{"formula": "interstitial Mn atom in fluorinated silicate glass (SiOF) containing 7% F", "case": "charge 0, mean over cells' lowest sites", "xc": "DD-PBE0 on r2SCAN geometries", "remark": "not checked against measurements; the glass is a bond-switching model", "solution energy (against a free Mn atom) [eV]": -0.53}